Computed values

With r2SCAN, we obtain for ZrPd6Pt2 (P42/mnm) an avg. Bader vol. (Zr) of 11.7 Å^3, an avg. Bader vol. (Pd) of 15.3 Å^3 and an avg. Bader vol. (Pt) of 17.9 Å^3.